Formula, Symmetry, Case, Theory, E_form [eV]
Cu₂ZnIn₂S₅, "Cm, #8", "neutral vacancy on the copper sublattice (V(Cu)), copper chemical potential at its upper limit", r2SCAN+rVV10, 0.32
ordered Ga₀.₅Al₀.₅Sb, "R3m, #160", "neutral vacancy on the gallium sublattice (V(Ga)), gallium chemical potential at its upper limit", r²SCAN, 2.75